Computed values

Crystal	Case	Method	Remark	0 K thermochemical limit for the reaction [eV]
ion-pair production in the gas phase (e + TaCl4(OCH2CF3) → TaCl4⁺ + OCH2CF3⁻ + e)	-	PBE0-D3(BJ)//ωB97X-D3(BJ)	not checked against measurements	8.69
Br⁺ fragment ion production via e⁻ + InFBr2 → InFBr + Br⁺ + 2e⁻ in the gas phase	-	r2SCAN-D4//ωB97X-D3(BJ)	not checked against measurements	14.92
the gas-phase dissociative electron attachment e⁻ + SiH3(NEt2) → SiH3 + NEt2⁻	-	r2SCAN-D4//ωB97X-D3(BJ)	not checked against measurements	2.78
gas-phase ion-pair formation e⁻ + Rh(MeCp)(C4H6) → Rh(MeCp)⁻ + 1,3-C4H6⁺ + e⁻	ligand: butadiene	ωB97M-V//ωB97X-D3(BJ)	not checked against measurements; the double hybrid and the other functionals disagree	11.38
gas-phase dissociative electron attachment e⁻ + GaEtCl2 → GaCl2⁻ + C2H5	-	PBE0-D3(BJ)//ωB97X-D3(BJ)	not checked against measurements	-0.07
gas-phase dissociative ionization e⁻ + AlF3(NCMe) → AlF3⁺ + MeCN + 2 e⁻	NCMe: acetonitrile	r2SCAN-D4//ωB97X-D3(BJ)	not checked against measurements	15.16
dissociative electron ionisation of an isolated HfO(OH) molecule into Hf(OH)⁺, atomic oxygen and 2 outgoing electrons	-	r2SCAN-D4//ωB97X-D3(BJ)	not checked against measurements	14.13
gas-phase dissociative ionization e⁻ + IrCp(PH3) → Ir(PH3) + Cp⁺ + 2 e⁻	-	ωB97M-V//ωB97X-D3(BJ)	not checked against measurements	11.56
gas-phase dissociative electron attachment e⁻ + GaCl(NEtMe) → GaCl⁻ + NEtMe	-	B2GP-PLYP-D3(BJ)//ωB97X-D3(BJ)	not checked against measurements	0.74
gas-phase ion-pair formation e⁻ + HCOOMe → O2CH⁻ + CH3⁺ + e⁻	parent molecule: methyl formate	r2SCAN-D4//ωB97X-D3(BJ)	not checked against measurements	10.30
gas-phase dissociative ionization e⁻ + SeMe(SMe) → SeMe + SMe⁺ + 2 e⁻	-	ωB97M-V//ωB97X-D3(BJ)	not checked against measurements	11.53
the gas-phase dissociative ionization e⁻ + Mo(allyl)(CO) → Mo(CO) + allyl⁺ + 2 e⁻	-	CCSD(T)//ωB97X-D3(BJ)	not checked against measurements; some of this molecule's thresholds have a large triples correction; a ground state's spin is unsure	11.22
polar dissociation of an isolated TaO2I molecule to TaO2⁺ and I⁻ by electron impact	-	ωB97M-V//ωB97X-D3(BJ)	not checked against measurements	8.85
dissociative electron ionisation of an isolated CoF(NH2) molecule into Co(NH2)⁺, atomic fluorine and 2 outgoing electrons	-	CCSD(T)//ωB97X-D3(BJ)	not checked against measurements	12.82
gas-phase dissociative electron attachment e⁻ + GaH2(OiPr) → GaH2⁻ + OiPr	-	r2SCAN-D4//ωB97X-D3(BJ)	not checked against measurements	2.78
C6F5⁻ formation from gaseous C7F8 by electron-induced dipolar dissociation with loss of CF3⁺	parent molecule: octafluorotoluene	r2SCAN-D4//ωB97X-D3(BJ)	not checked against measurements	10.42
gas-phase dissociative ionization e⁻ + Si(O)MeCl → Si(O)Me + Cl⁺ + 2 e⁻	-	CCSD(T)//ωB97X-D3(BJ)	not checked against measurements	17.45
ion-pair production in the gas phase (e + SnCl3(NCO) → SnCl3⁺ + NCO⁻ + e)	-	r2SCAN-D4//ωB97X-D3(BJ)	not checked against measurements	8.72
dissociative attachment process e + NiF3 → F⁻ + NiF2 in the gas phase	-	CCSD(T)//ωB97X-D3(BJ)	not checked against measurements	-1.59
polar dissociation of an isolated CHF2Br molecule to CHF2⁺ and Br⁻ by electron impact	-	CCSD(T)//ωB97X-D3(BJ)	not checked against measurements	8.34
dissociative electron ionisation of an isolated SCl3 molecule into SCl2⁺, atomic chlorine and 2 outgoing electrons	-	B2GP-PLYP-D3(BJ)//ωB97X-D3(BJ)	not checked against measurements	10.08
gas-phase dissociative ionization e⁻ + BCl2(SMe) → BCl2⁺ + SMe + 2 e⁻	-	B2GP-PLYP-D3(BJ)//ωB97X-D3(BJ)	not checked against measurements	11.69
gas-phase dissociative ionization e⁻ + Ga(C5Me5) → Ga⁺ + C5Me5 + 2 e⁻	-	B2GP-PLYP-D3(BJ)//ωB97X-D3(BJ)	not checked against measurements	9.49
the gas-phase dissociative ionization e⁻ + C6F6 → C6F5 + F⁺ + 2 e⁻	parent molecule: hexafluorobenzene	r2SCAN-D4//ωB97X-D3(BJ)	-	22.62